{"compound": "WAs (tungsten arsenide)", "space_group": "Pnma", "system": "on the lattice of WP", "method": "DFT-HSE06", "mean density of states in a window of roughly ±0.2 eV centred on EF [states/eV per atom]": 0.260, "isotropic shear modulus μ (Hill approximation) [GPa]": 147.8, "Hill-averaged Young's modulus [GPa]": 389.0, "Voigt-Reuss-Hill Poisson ratio ν_VRH": 0.316, "polycrystalline P-wave velocity [km/s]": 6.051, "transverse elastic wave velocity in the polycrystal [km/s]": 3.141}
{"compound": "CaEuFe4Si4", "space_group": "Cmmm", "system": "-3% biaxial strain in the (010) plane, other dimensions held", "method": "DFT-PBEsol", "remark": "doubtful: the average over energy may be far from the value at the Fermi level itself, and can even change the other way", "mean density of states in a window of roughly ±0.2 eV centred on EF [states/eV per atom]": 1.222}
{"compound": "Ti-Mn-Pd-Cd compound TiMnPdCd", "space_group": "Pmmm", "system": "+1.5% biaxial strain in the (010) plane, other dimensions held", "method": "DFT-r2SCAN", "remark": "doubtful", "mean density of states in a window of roughly ±0.2 eV centred on EF [states/eV per atom]": 0.693, "average Fermi velocity [10⁵ m/s]": 3.784, "DOS spin polarization near EF [%]": -19.34, "maximum local spin moment [μ_B]": 3.358}
{"compound": "Ru-Co-Au compound Ru4CoAu4", "space_group": "I4/mmm", "system": "-2.4% biaxial strain in the (100) plane", "method": "HISS", "mean density of states in a window of roughly ±0.2 eV centred on EF [states/eV per atom]": 0.435, "DOS spin polarization near EF [%]": -33.20, "maximum local spin moment [μ_B]": 2.537}
{"compound": "La3RuSi (lanthanum ruthenium silicide)", "space_group": "Pm-3m", "method": "DFT-HSE06", "mean density of states in a window of roughly ±0.2 eV centred on EF [states/eV per atom]": 0.367}
{"compound": "Pb2FeMoO6", "space_group": "Fm-3m", "method": "WC", "mean density of states in a window of roughly ±0.2 eV centred on EF [states/eV per atom]": 0.194, "DOS spin polarization near EF [%]": -99.39, "maximum local spin moment [μ_B]": 3.574}
{"compound": "VB4 (vanadium boride)", "space_group": "Immm", "method": "DFT-PBEsol", "mean density of states in a window of roughly ±0.2 eV centred on EF [states/eV per atom]": 0.311, "isotropic shear modulus μ (Hill approximation) [GPa]": 243.2, "Hill-averaged Young's modulus [GPa]": 560.3, "Voigt-Reuss-Hill Poisson ratio ν_VRH": 0.152, "polycrystalline P-wave velocity [km/s]": 12.09, "transverse elastic wave velocity in the polycrystal [km/s]": 7.745}
{"compound": "Cd3 Ge1 O1", "space_group": "Pm-3m", "system": "on the lattice of Ca3GeO", "method": "DFT-r2SCAN", "mean density of states in a window of roughly ±0.2 eV centred on EF [states/eV per atom]": 0.355}
{"compound": "Zr-Ni-Zn-Al compound Zr2Ni4ZnAl", "space_group": "P-3m1", "method": "r2SCAN-L", "mean density of states in a window of roughly ±0.2 eV centred on EF [states/eV per atom]": 0.702}
{"compound": "TiNi5Cu2", "space_group": "I4/mmm", "method": "DFT-r2SCAN", "remark": "doubtful: the average over energy may be far from the value at the Fermi level itself, and can even change the other way", "mean density of states in a window of roughly ±0.2 eV centred on EF [states/eV per atom]": 0.686}
{"compound": "Nb-Ta compound Nb3Ta5", "space_group": "P4/mmm", "system": "on the lattice of V3Ta5", "method": "DFT (LDA)", "mean density of states in a window of roughly ±0.2 eV centred on EF [states/eV per atom]": 1.288}
{"compound": "Ti-Co-Ir compound Ti2Co3Ir", "space_group": "R-3m", "system": "+2.25% shear strain between [11-20] and [0001]", "method": "DFT-r2SCAN", "mean density of states in a window of roughly ±0.2 eV centred on EF [states/eV per atom]": 1.326, "elastic strain energy [meV/atom]": 2.370, "shear stress [GPa]": 2.614}
{"compound": "PdNb2Se6", "space_group": "C2/m", "method": "HSE06+D3(BJ)", "mean density of states in a window of roughly ±0.2 eV centred on EF [states/eV per atom]": 0.127}
{"compound": "Mn-Ni-Mg compound Mn2NiMg3", "space_group": "P4/mmm", "system": "on the lattice of Mn2NiAl3", "method": "vdW-DF-cx", "mean density of states in a window of roughly ±0.2 eV centred on EF [states/eV per atom]": 0.583, "DOS spin polarization near EF [%]": -37.94, "maximum local spin moment [μ_B]": 2.596}
{"compound": "Zr3AlN (zirconium aluminum nitride)", "space_group": "Cmcm", "system": "+1.6% biaxial strain in the (010) plane", "method": "HSEsol", "mean density of states in a window of roughly ±0.2 eV centred on EF [states/eV per atom]": 0.400}
{"compound": "cubic BaVO3", "method": "LAK", "mean density of states in a window of roughly ±0.2 eV centred on EF [states/eV per atom]": 0.298, "DOS spin polarization near EF [%]": 99.87}
{"compound": "GdC2", "space_group": "C2/c", "method": "AM05+U", "mean density of states in a window of roughly ±0.2 eV centred on EF [states/eV per atom]": 0.258, "DOS spin polarization near EF [%]": -1.08, "maximum local spin moment [μ_B]": 6.880}
{"compound": "Ca1 Ga1 Ir1 O6 Sr1", "space_group": "Cm", "method": "DFT-PBEsol", "remark": "doubtful: two programs disagree under PBEsol", "mean density of states in a window of roughly ±0.2 eV centred on EF [states/eV per atom]": 0.522, "DOS spin polarization near EF [%]": -33.78}
{"compound": "Li-Ni-Ga compound LiNiGa6", "space_group": "P4/mmm", "method": "DFT-r2SCAN", "mean density of states in a window of roughly ±0.2 eV centred on EF [states/eV per atom]": 0.301}
{"compound": "VTaGe (vanadium tantalum germanide)", "space_group": "I4/mmm", "method": "DFT-r2SCAN", "mean density of states in a window of roughly ±0.2 eV centred on EF [states/eV per atom]": 0.757}
{"compound": "Ti4CrN4", "space_group": "I4/m", "system": "+3.6% biaxial strain in the (001) plane, other dimensions held", "method": "DFT-r2SCAN", "mean density of states in a window of roughly ±0.2 eV centred on EF [states/eV per atom]": 0.491, "DOS spin polarization near EF [%]": 8.59, "maximum local spin moment [μ_B]": 2.666, "elastic strain energy [meV/atom]": 30.53, "⟨σ∥⟩ (tension positive) [GPa]": 11.68}
{"compound": "Ir2AgCu3Al2", "space_group": "R3m", "system": "+1% biaxial strain in the (0001) plane", "method": "DFT-r2SCAN", "mean density of states in a window of roughly ±0.2 eV centred on EF [states/eV per atom]": 0.399, "elastic strain energy [meV/atom]": 2.904, "⟨σ∥⟩ (tension positive) [GPa]": 3.766}
{"compound": "Sc-Cu compound Sc3Cu", "space_group": "Pm-3m", "method": "DFT (LDA)", "remark": "doubtful: the average over energy may be far from the value at the Fermi level itself, and can even change the other way", "mean density of states in a window of roughly ±0.2 eV centred on EF [states/eV per atom]": 1.843}
{"compound": "RaCrF6 (radium chromium fluoride)", "space_group": "R-3m", "method": "DFT-r2SCAN", "mean density of states in a window of roughly ±0.2 eV centred on EF [states/eV per atom]": 0.655, "DOS spin polarization near EF [%]": 100, "maximum local spin moment [μ_B]": 2.012}
{"compound": "Zr-Fe compound Zr5Fe", "space_group": "C2/m", "method": "DFT-r2SCAN", "mean density of states in a window of roughly ±0.2 eV centred on EF [states/eV per atom]": 1.062}
{"compound": "Zr-Nb-Co compound ZrNb3Co", "space_group": "R3m", "method": "DFT-PBEsol", "mean density of states in a window of roughly ±0.2 eV centred on EF [states/eV per atom]": 0.971}
{"compound": "L12 TaCo3", "space_group": "Pm-3m", "system": "+3% uniaxial strain along [111], other dimensions held", "method": "DFT-r2SCAN", "mean density of states in a window of roughly ±0.2 eV centred on EF [states/eV per atom]": 0.755, "average Fermi velocity [10⁵ m/s]": 2.802, "axial stress under uniaxial loading (tensile positive) [GPa]": 14.11}
{"compound": "AgSn2Te3 (silver tin telluride)", "space_group": "Immm", "method": "DFT-r2SCAN", "mean density of states in a window of roughly ±0.2 eV centred on EF [states/eV per atom]": 0.376}
{"compound": "Ni5GaSe2 (nickel gallium selenide)", "space_group": "I4/mmm", "system": "-3% biaxial strain in the (001) plane, other dimensions held", "method": "DFT-HSE06", "mean density of states in a window of roughly ±0.2 eV centred on EF [states/eV per atom]": 0.261}
{"compound": "Np1 Sb1 Te1", "space_group": "P4/nmm", "method": "LDA (VWN)", "mean density of states in a window of roughly ±0.2 eV centred on EF [states/eV per atom]": 2.964, "DOS spin polarization near EF [%]": 92.53, "maximum local spin moment [μ_B]": 3.605}
{"compound": "Ge2 Ni3 Ru3 Si2", "space_group": "Cm", "method": "DFT (LDA)", "mean density of states in a window of roughly ±0.2 eV centred on EF [states/eV per atom]": 0.711}
{"compound": "ScP (scandium phosphide)", "space_group": "P-6m2", "system": "-1.5% uniaxial strain along [11-20]", "method": "rSCAN", "mean density of states in a window of roughly ±0.2 eV centred on EF [states/eV per atom]": 0.094}